DFT results

r2SCAN meta-GGA predicts that Pt3PdSi2 [C222] has a density of states within about 0.2 eV of the Fermi energy of 0.284 states/eV per atom, a Hill shear modulus of 66.84 GPa, a Young's modulus (Voigt–Reuss–Hill average) of 181.6 GPa, a Poisson's ratio from the Hill-averaged bulk and shear moduli of 0.358, an isotropic aggregate V_P of 4.747 km s⁻¹ and a speed of sound (shear waves, polycrystal) of 2.230 km s⁻¹.
SevenNet-l3i5 (machine-learned potential) gives ScZrZn [P4/nmm] a Hill shear modulus of 28.86 GPa, a Young's modulus (Voigt–Reuss–Hill average) of 77.64 GPa, an elastic tensor component C11 of 112.3 GPa, an elastic tensor component C12 of 61.51 GPa, an elastic tensor component C13 of 75.73 GPa and an elastic tensor component C33 of 101.9 GPa.
r2SCAN meta-GGA gives BeCd3S4 [P-43m] (+1% (001) biaxial strain) a min. optical phonon freq. at Γ (imag. as negative) of 56.62 1/cm, an ε_∞ (isotropic average) of 5.428, a zero-frequency electronic refractive index (directional average) of 2.330 and an optical anisotropy Δn (n_e − n_o) of -0.015.
HSE12s gives Mo7Au [P4/mmm] a density of states within about 0.2 eV of the Fermi energy of 0.751 states/eV per atom.
optB88-vdW gives K2Mg3SiP4 [C222] a computed electronic band gap of 1.28 eV.
DFT (PBEsol) predicts that CsRbLi2Hg2Te4 [Cmm2] has a mean atomic volume of 34.1 Å^3/atom.
PET-OMat-S (machine-learned potential) gives SrAg2SnGe [Imm2] a min. optical phonon freq. at Γ (imag. as negative) of 54.32 1/cm.
DFT (PBEsol) predicts that GeTaSi2C3Sn [Cm] has a density of states within about 0.2 eV of the Fermi energy of 0.352 states/eV per atom, a Hill shear modulus of 49.03 GPa, a Young's modulus (Voigt–Reuss–Hill average) of 131.6 GPa, a Poisson's ratio from the Hill-averaged bulk and shear moduli of 0.342, an isotropic aggregate V_P of 5.659 km s⁻¹ and a speed of sound (shear waves, polycrystal) of 2.773 km s⁻¹.
r2SCAN meta-GGA gives Li2Ga2S3Se [C2] (+4.5% shear strain between [001] and [010]) (remark: without LO-TO splitting) a highest optical phonon frequency at Γ of 377 1/cm.
r2SCAN meta-GGA predicts that Ca3SrTaNbO9 [P3m1] has a mean atomic volume of 15.1 Å^3/atom.
DFT (PBEsol) predicts that In2AlGaSe6 [P1] (under an applied pressure of 6 GPa) (remark: doubtful) has an ε_∞ (isotropic average) of 9.445 and a zero-frequency electronic refractive index (directional average) of 3.073.
DFT (PBEsol) gives Rb2InBiCl6 [R3] an elastic tensor component C13 of 14.15 GPa, an elastic tensor component C33 of 15.49 GPa, an elastic tensor component C44 of 8.05 GPa, a Poisson's ratio from the Hill-averaged bulk and shear moduli of 0.362, an isotropic aggregate V_P of 2.603 km s⁻¹ and a speed of sound (shear waves, polycrystal) of 1.210 km s⁻¹.